Computed values

With r²SCAN+rVV10, we obtain for the band of the antisymmetric C-H stretch of CH2 bonded to C and N (one mode per cell) at the reacting site after the step O-H* + (O)2Hf(NEtMe)2* → (O)3Hf(NEtMe)* + HNEtMe (earlier: Hf(NEtMe)4 binds at O-H and loses NEtMe as HNEtMe, then the grafted group loses NEtMe as HNEtMe to another O-H) on a-SiO2 terminated by OH at an areal density of 4.1 nm⁻² (simulation cell of 1.5 nm²) (remark: not checked against measurements; one small patch, and a learned potential made the glass; the product may have lower forms) an IR intensity per cell from the dynamic dipole normal to the surface of 12 km/mol. Calculations on interstitial Fe in ceria (CeO2) in Fm-3m with HSE06 (remark: a lower state may be missing; may be too deep; less sure for a partly filled d or f shell; r2SCAN misplaces the host's 4f levels; the host's gap may be too narrow; a less sure level; this method missed its lab check) yield an E(1+/0) - E_VBM of 3.03 eV and an E_CBM - E(1+/0) of 0.60 eV. Calculations on Ir diffusing by the vacancy mechanism in RuSi in Pm-3m, cubic (substituting for Si, as a complex with a vacant Si site) with PBEsol on r²SCAN geometries (remark: not checked against measurements; an upper bound; activation energies built on it missed their lab check) yield a 3D migration barrier of 1.83 eV and a highest transition-state energy among the impurity hops, referenced to the ground-state impurity–vacancy complex of 1.64 eV. Calculations on interstitial Ge in HfSiO4 in I41/amd (in the lowest form on its migration path) with r2SCAN (remark: depends on the cell's size; a rival form or path lies close; not checked against measurements) yield a relaxation volume ΔV_rel of the +4 charge state, Fermi energy at the valence band edge of 16.0 Å³ and a relaxation volume (charge state +4, electron reservoir at the CBM) of 31.9 Å³. Calculations on a vacancy on the Se sublattice (VSe) in cubic SeZn (charge 0, atom: Se with 4 Zn at 2.38 to 2.48 Å, 4.0 Å from the defect) with r2SCAN (remark: the vacancy's electrons may be shared out unevenly) yield a ground-state Bader charge of Se of -0.79 e and a change in Se Bader charge relative to the perfect crystal of 0.01 e. Calculations on interstitial Mn (Mn_i) in zircon (O4SiZr) with DD-RSH-CAM (remark: a lower state may be missing; less sure for a partly filled d or f shell; a charge may not be stable; the carriers may be the host's own; this method missed its lab check) yield an E(0/1-) - E_VBM of 7.93 eV and an E_CBM - E(0/1-) of 0.07 eV. With LC-ωPBE-D3(BJ)/SMD//B3LYP-D4, we obtain for OH⁻-induced splitting of the Sn–N bond in the oxidized tin nitride surface model Sn(OH)3-NHSn(OH)3 under aqueous conditions (hydrolysis reaction, 3 additional explicit waters, etchant concentration 1 mol/L) (remark: this method missed its lab check; includes the metal's uptake of water; the metal may hold too few waters; forms with a further bridge, which can be much lower, were left out) a free energy of the pre-reaction complex with respect to the isolated reactants at 25 °C of -146.9 kJ mol⁻¹, a transition-state Gibbs energy with respect to the separated reactants (Sn–N scission, 25 °C) of -81.5 kJ mol⁻¹ and a G(product complex) − G(separated reactants) at 25 °C of -149.1 kJ mol⁻¹. Calculations on Er substituting for Al (ErAl) in rhombohedral AlLaO3 with DD-RSH-CAM (remark: r2SCAN misplaces the host's 4f levels; the host's gap may be too wide) yield an E(1+/0) - E_VBM of 1.10 eV and an E_CBM - E(1+/0) of 5.32 eV. Calculations on an added Co atom in a-TeO2 (total charge +2, sample mean over the set of cells) with r2SCAN (remark: not checked against measurements; a learned potential made the glass) yield a barrier to diffuse 10 Å from its lowest-energy site of 1.58 eV. With harmonic transition-state theory on r²SCAN+rVV10//rev-vdW-DF2, we obtain for the reaction Ru(cyclo[CH2CHCHCHCHCH])(PhEt)* → Ru(PhEt)* + cyclo[CH2CHCHCHCHCH]* on Ru(0001) (PhEt: ethylbenzene) (remark: the same calculation in rev-vdW-DF2 missed its lab check on barriers; only an estimate, as no saddle converged) a log10(k_rev/s⁻¹) at 300 °C, per site at unit coverages of 2.9. Calculations on the Si-C bond of Si(OH)3-C6H5 cleaved by water in aqueous solution (a cluster model of an as-made or plasma-treated low-k film) (pure water, 3 explicit water molecules added, direct reaction, no adduct formed) with r²SCAN-D4/SMD//B3LYP-D4 (remark: this method missed its lab check; the change with temperature is unreliable) yield a log10 of the reaction rate per bond in 1/s from the Eyring equation for pure water at 80 °C of -9.7 and a log10 of the reaction rate per bond in 1/s from the Eyring equation for pure water at 160 °C of -7.3. Calculations on the reaction CH3C* → CH3* + C* on Al/Cu-terminated θ-CuAl2(101) with RPBE//rev-vdW-DF2 yield an E_TS − E_IS, with the adsorbed reactant as initial state of 1.74 eV. Calculations on an N atom (bonded to 1 N at 1.64 Å, 2 Si at 1.77 to 1.82 Å and 1 Ga at 2.06 Å; 2.7 Å from the defect's centre; 1.4 Å into the amorphous Si3N4 from the interface at the metal face (0001) of Al0.25Ga0.75N) at an N dangling bond (backed by two Si and one Ga) (charge +1; 1.3 Å into the amorphous Si3N4 from the interface at the metal face (0001) of Al0.25Ga0.75N) in a stack of polar-oriented Al0.25Ga0.75N with Si3N4 overlayers with HSE06 ΔSCF (remark: atoms' shifts narrowly missed their lab check; one small model of the interface; includes a wider rearrangement of the stack; includes this model's interface dipole) yield a N 1s XPS peak shift towards higher binding energy from the mean peak position inside defect-free Al0.25Ga0.75N of 2.01 eV. Calculations on a Zn atom (with a share of the trapped electrons; neighbours O at 1.99, 2.15 and 2.15 Å; nearest metal Zn at 2.42 Å; 1.63 Å from the defect) at an O vacancy (charge 0; the missing O was bonded to 1 Ga and 2 Zn; nearest metals Zn at 1.6 Å, Zn at 1.6 Å, Ga at 2.4 Å, Zn at 2.7 Å and Zn at 2.8 Å) in amorphous Ga-Zn oxide (Ga:Zn = 1:5) with r2SCAN (remark: such values missed their lab check; a learned potential made the glass) yield a C_Q(⁶⁷Zn) of -16.9 MHz and a quadrupolar asymmetry parameter η_Q of 0.70. Calculations on the band of the Ga-O stretch of O bonded to Al, Ga and In (mixed with the symmetric In-O stretch of O bonded to Al, Ga and In; one mode per cell) at the reacting site after the step O-H* + O-AlMe2* → (O)2AlMe* + CH4 (earlier: AlMe3 monomer binds at O-H and loses Me as CH4) on a-InGaZnO4 terminated by OH at an areal density of 6.9 nm⁻² (simulation cell of 1.2 nm²) with PBEsol (remark: not checked against measurements; one small patch, and a learned potential made the glass; another conformer than in r2SCAN+rVV10; the product may have lower forms) yield an IR intensity per cell from the dynamic dipole normal to the surface of 4.2 km/mol. Calculations on the C40 VSi2(0001)/C40 VSi2(0001) interface with 7 × 10¹⁴ O atoms/cm² (lower layer first, close-packed rows parallel) with r²SCAN + Landauer transport (remark: this method missed its lab check on sharp joins of pure metals; an idealized interface; its magnetic state is unsure; a lower structure may exist) yield a spin-up resistance-area product of 7.56 fΩ m² and a spin-down RA product of 6.77 fΩ m².